According to DFT (r2SCAN), Ti3ZnO (Cmcm) has an elastic modulus c$_{11}$ of 287 GPa, an elastic modulus c$_{12}$ of 112 GPa, an elastic modulus c$_{13}$ of 105 GPa, an elastic modulus c$_{22}$ of 259 GPa, an elastic modulus c$_{23}$ of 89.4 GPa and an elastic modulus c$_{33}$ of 277 GPa. At the r2SCAN + spin-orbit coupling level, PdNiCuSe$_{4}$ (Imma) shows an orbital contribution to the Ni magnetic moment with spins oriented along the c axis of 0.045 μ_B, an orbital contribution to the Pd magnetic moment with spins oriented along the c axis of 0.003 μ_B, an orbital moment of Ni for a-axis magnetisation of 0.050 μ_B and an orbital moment of Pd for a-axis magnetisation of 0.005 μ_B.